## gas-phase reaction CH3CH2NH2 → CH2NH2 + CH3
a collision-limit estimate on r2SCAN-D4//PBE0-D3(BJ) with Lindemann falloff results
remark: not checked against measurements
upper bound on the rate constant as log10(k/s⁻¹), 300 °C, 100 Pa N2: -10.0

## gas-phase reaction NbCp(CO)4 → NbCp(CO)3 + CO
a collision-limit estimate on ωB97M-V//PBE0-D3(BJ) with Lindemann falloff results
remark: not checked against measurements; unsure, as CCSD(T) disagrees; a ground state's spin is unsure; the products need a change of spin
upper bound on the rate constant as log10(k/s⁻¹), 300 °C, 100 Pa N2: 4.4

## gas-phase reaction CH3CH2NCH2 → CH2NCH2 + CH3
a collision-limit estimate on r2SCAN-D4//PBE0-D3(BJ) with Lindemann falloff results
remark: not checked against measurements
upper bound on the rate constant as log10(k/s⁻¹), 300 °C, 100 Pa N2: -7.6

## the gas-phase reaction BH2N(C(CH3)(NCH3))(CH3) → BH2N(C(CH3)(N))(CH3) + CH3
a collision-limit estimate on CCSD(T)//PBE0-D3(BJ) with Lindemann falloff results
remark: not checked against measurements
upper bound on the rate constant as log10(k/s⁻¹), 300 °C, 100 Pa N2: -9.3

## the gas-phase reaction Nb(CH3)3Cl2 → Nb(CH3)3Cl + Cl
a collision-limit estimate on PBE0-D3(BJ) with Lindemann falloff results
remark: not checked against measurements
upper bound on the rate constant as log10(k/s⁻¹), 300 °C, 100 Pa N2: -15.7

## gas-phase reaction CH2CNCCH → CH2CN + CHC
a collision-limit estimate on PBE0-D3(BJ) with Lindemann falloff results
remark: not checked against measurements
upper bound on the rate constant as log10(k/s⁻¹), 300 °C, 100 Pa N2: -16.2